DFT results

1. half-Heusler TiIrSb, -2.4% uniaxial deformation along [110]: AM05 volume 18.7 Å³/atom
2. Ag2HgGeSe3Te (Cm), at 1 GPa: PBEsol volume 26.4 Å³/atom